Calculated properties

| compound | system | method | average S–Si bond length (4 bonds of the defect S, 64-site supercell, single k-point) [Å] |
|---|---|---|---|
| diamond cubic elemental silicon | S substitutional, +2 charge state, Td symmetry | PBEsol at r2SCAN's lattice | 2.424 |